First-principles data

As measured, O2Sn (phase not stated) has a band gap of 3.5 eV (before swift heavy ion irradiation). With vdW-DF-C09, we obtain for O2Sn (space group I-4, tetragonal) a calculated E_gap of 2.5 eV.
Calculations on In2Ga2AlAs5 (space group Imm2) with LDA yield a calculated E_gap of 0.3 eV.
Calculations on AlInO3 (space group Pm-3m, cubic) with WC yield a calculated E_gap of 0.0 eV.
With LDA, we obtain for CdF2Se2Sr2 (space group P-4m2, tetragonal) a calculated E_gap of 1.7 eV.